## non-crystalline InGaZnO4, O atom (neighbours Zn at 1.94 Å (which has 5 O), Zn at 2.00 Å (4 O), In at 2.06 Å (5 O), Zn at 2.20 Å (6 O); 3.27 Å from the defect) at an O vacancy holding one H (charge -1; as H on metal; the missing O was bonded to 3 In and 1 Ga; nearest metals In at 2.1 Å, In at 2.3 Å, Ga at 2.4 Å, In at 2.6 Å and Ga at 3.7 Å)
HSE06 on r²SCAN geometries results
remark: such values missed their lab check; a learned potential made the glass; metals trap two of the electrons, and in HSE06 such forms are almost never as stable as charge +1
NQCC C_Q for ¹⁷O: -3.71 MHz
asymmetry ηQ of the quadrupole coupling tensor: 0.62